Computed values

crystal; space group; system; theory; remark; result
Mn3Ge; #221; +4.5% shear strain between [001] and [110]; mBEEF; doubtful; "energy relative to the unstrained cell 5.988 meV/atom; shear stress 4.017 GPa"
HfZrV6Ge4; #38; +2.4% biaxial strain in the (001) plane, other dimensions held; MACE-MPA-0 (machine-learned potential); -; "energy relative to the unstrained cell 14.21 meV/atom; mean in-plane stress, positive in tension 5.514 GPa"
BaAgNiAl5; #12; +1.5% uniaxial strain along [010]; PET-MAD-S 1.6 (machine-learned potential); -; "energy relative to the unstrained cell 1.373 meV/atom; uniaxial stress, positive in tension 1.494 GPa"
Cd3GeS3Te; Amm2; -4.5% biaxial strain in the (001) plane; PET-OMAD-S (machine-learned potential); -; "energy relative to the unstrained cell 15.89 meV/atom; mean in-plane stress, positive in tension -2.310 GPa"
C8H5ClN4; #2; +1% biaxial strain in the (001) plane; CHGNet 0.3.0+D3(BJ) (machine-learned potential); -; "energy relative to the unstrained cell 0.822 meV/atom; mean in-plane stress, positive in tension 0.229 GPa"
Fe5Si7; #107; -1% biaxial strain in the (001) plane; SevenNet-l3i5 (machine-learned potential); -; "energy relative to the unstrained cell 1.802 meV/atom; mean in-plane stress, positive in tension -2.383 GPa"
Hg3TeSe2; #36; -3% uniaxial strain along [001]; PBEsol; -; "energy relative to the unstrained cell 5.064 meV/atom; uniaxial stress, positive in tension -1.693 GPa"
Fe5Co3NiPd; Cm; +0.75% uniaxial strain along [010]; SevenNet-0 (machine-learned potential); -; "energy relative to the unstrained cell 0.288 meV/atom; uniaxial stress, positive in tension 1.104 GPa"
Hg3ZnS2Se2; #35; -2% uniaxial strain along [100]; PBEsol; -; "energy relative to the unstrained cell 1.699 meV/atom; uniaxial stress, positive in tension -0.981 GPa"
Fe3CoN4; #215; +1.5% biaxial strain in the (001) plane; PET-OMat-S (machine-learned potential); -; "energy relative to the unstrained cell 2.568 meV/atom; mean in-plane stress, positive in tension 3.056 GPa"
HfZr2Mg3; #139; -2% biaxial strain in the (110) plane; PET-OMAD-S (machine-learned potential); -; "energy relative to the unstrained cell 1.923 meV/atom; mean in-plane stress, positive in tension -0.618 GPa"
Ta5VCo10; #71; +1.5% biaxial strain in the (001) plane; PBEsol; doubtful; energy relative to the unstrained cell 5.924 meV/atom
thortveitite-type In2Si2O7; -; -1.6% uniaxial strain along [001]; PBEsol; -; "energy relative to the unstrained cell 1.524 meV/atom; uniaxial stress, positive in tension -2.255 GPa"
Au3Cu2; #164; +2.4% uniaxial strain along [11-20]; r²SCAN; doubtful; energy relative to the unstrained cell -0.315 meV/atom
Pb3SnSeTe2S; #25; +1.6% biaxial strain in the (001) plane, other dimensions held; PBEsol; -; "energy relative to the unstrained cell 5.065 meV/atom; mean in-plane stress, positive in tension 1.691 GPa"
D019 Ti3Sn; #194; +1.5% uniaxial strain along [0001]; PET-MAD-S 1.6 (machine-learned potential); -; "energy relative to the unstrained cell 1.980 meV/atom; uniaxial stress, positive in tension 2.373 GPa"
BaTa2As2O11; #166; +4.5% shear strain between [1-100] and [11-20]; PBEsol; -; "energy relative to the unstrained cell 5.246 meV/atom; shear stress 2.419 GPa"
Pb6CdSTe6; R3m; -0.5% biaxial strain in the (0001) plane; PBEsol; -; "energy relative to the unstrained cell 0.336 meV/atom; mean in-plane stress, positive in tension -0.324 GPa"
Ag; Fm-3m; +0.75% biaxial strain in the (110) plane; EAM (force field); -; "energy relative to the unstrained cell 1.048 meV/atom; mean in-plane stress, positive in tension 1.299 GPa"
In5GaP3Sb3; #156; +2.4% uniaxial strain along [0001], other dimensions held; r²SCAN; -; "energy relative to the unstrained cell 5.545 meV/atom; uniaxial stress, positive in tension 2.468 GPa"
Mo2Ni; #140; +1.6% biaxial strain in the (001) plane; PET-OMAD-S (machine-learned potential); -; "energy relative to the unstrained cell 8.230 meV/atom; mean in-plane stress, positive in tension 5.905 GPa"
NpH2; Fm-3m; +0.8% biaxial strain in the (001) plane; r²SCAN; "not the ground state; doubtful: the cells may be in different spin or electronic states, so their differences needn't come from the stated change"; "energy relative to the unstrained cell -1.598 meV/atom; mean in-plane stress, positive in tension -0.181 GPa"
YSc4N5; #166; -1% uniaxial strain along [1-100]; r²SCAN; -; "energy relative to the unstrained cell 1.597 meV/atom; uniaxial stress, positive in tension -3.856 GPa"
Cr3Si; Pm-3n; +3% biaxial strain in the (001) plane, other dimensions held; r²SCAN; doubtful; energy relative to the unstrained cell 38.65 meV/atom